DFT results

At the r²SCAN level, Ga4Pd3RhY2 in #115 (remark: metallic, and in good metals electrons carry most of the heat) shows a bulk/shear modulus ratio of 5.12, a compressional wave velocity of 4.42 km s⁻¹, a S-wave velocity V_S of 1.74 km s⁻¹, an average sound velocity of 1.97 km s⁻¹, a Debye temperature of 223 K and a κ_L,min of 0.64 W/m·K.

According to r2SCAN+rVV10, C8H16Cl2CuHg2N8 in #2 has a bulk/shear modulus ratio of 2.76, a compressional wave velocity of 2.71 km s⁻¹, a S-wave velocity V_S of 1.34 km s⁻¹, an average sound velocity of 1.50 km s⁻¹, a Debye temperature of 197 K and a κ_L,min of 0.58 W/m·K.

According to r2SCAN+rVV10, La5Sb4S in Immm (remark: metallic, and in good metals electrons carry most of the heat) has a bulk/shear modulus ratio of 1.74, a compressional wave velocity of 4.20 km s⁻¹, a S-wave velocity V_S of 2.40 km s⁻¹, an average sound velocity of 2.66 km s⁻¹, a Debye temperature of 247 K and a κ_L,min of 0.49 W/m·K.

According to r²SCAN, AgAl2Mg6 in #189 (remark: metallic, and in good metals electrons carry most of the heat) has a bulk/shear modulus ratio of 2.13, a compressional wave velocity of 5.50 km s⁻¹, a S-wave velocity V_S of 2.96 km s⁻¹, an average sound velocity of 3.30 km s⁻¹, a Debye temperature of 362 K and a κ_L,min of 0.86 W/m·K.

According to r²SCAN, Sr2MgPd3Al4 in P-4m2 (remark: metallic, and in good metals electrons carry most of the heat) has a bulk/shear modulus ratio of 3.89, a compressional wave velocity of 4.40 km s⁻¹, a S-wave velocity V_S of 1.93 km s⁻¹, an average sound velocity of 2.17 km s⁻¹, a Debye temperature of 235 K and a κ_L,min of 0.60 W/m·K.

At the r2SCAN+rVV10 level, Bi2SnTe3Y6 in #12 (remark: metallic, and in good metals electrons carry most of the heat) shows a bulk/shear modulus ratio of 1.66, a compressional wave velocity of 4.09 km s⁻¹, a S-wave velocity V_S of 2.36 km s⁻¹, an average sound velocity of 2.62 km s⁻¹, a Debye temperature of 251 K and a κ_L,min of 0.51 W/m·K.

According to r2SCAN+U, BaNiO5Pr2 in #71 has a bulk/shear modulus ratio of 2.14, a compressional wave velocity of 5.53 km s⁻¹, a S-wave velocity V_S of 2.97 km s⁻¹, an average sound velocity of 3.31 km s⁻¹, a Debye temperature of 399 K and a κ_L,min of 1.0 W/m·K.

According to r²SCAN, B6Fe5 in #65 (remark: metallic, and in good metals electrons carry most of the heat) has a bulk/shear modulus ratio of 1.46, a compressional wave velocity of 8.29 km s⁻¹, a S-wave velocity V_S of 4.96 km s⁻¹, an average sound velocity of 5.49 km s⁻¹, a Debye temperature of 822 K and a κ_L,min of 2.6 W/m·K.

According to r²SCAN, Sc3Ru3GeAs2 in P-62m (remark: metallic, and in good metals electrons carry most of the heat) has a bulk/shear modulus ratio of 1.87, a compressional wave velocity of 6.14 km s⁻¹, a S-wave velocity V_S of 3.43 km s⁻¹, an average sound velocity of 3.82 km s⁻¹, a Debye temperature of 450 K and a κ_L,min of 1.1 W/m·K.

According to r²SCAN, La2AuGa10 in I4/mmm (remark: metallic, and in good metals electrons carry most of the heat) has a bulk/shear modulus ratio of 2.27, a compressional wave velocity of 4.09 km s⁻¹, a S-wave velocity V_S of 2.16 km s⁻¹, an average sound velocity of 2.41 km s⁻¹, a Debye temperature of 265 K and a κ_L,min of 0.63 W/m·K.

According to r²SCAN, B2InZr2 in #65 (remark: metallic, and in good metals electrons carry most of the heat) has a bulk/shear modulus ratio of 1.43, a compressional wave velocity of 5.72 km s⁻¹, a S-wave velocity V_S of 3.44 km s⁻¹, an average sound velocity of 3.81 km s⁻¹, a Debye temperature of 456 K and a κ_L,min of 1.1 W/m·K.

At the r2SCAN+rVV10 level, BrScSe in #59 shows a bulk/shear modulus ratio of 1.38, a compressional wave velocity of 3.65 km s⁻¹, a S-wave velocity V_S of 2.21 km s⁻¹, an average sound velocity of 2.45 km s⁻¹, a Debye temperature of 244 K and a κ_L,min of 0.50 W/m·K.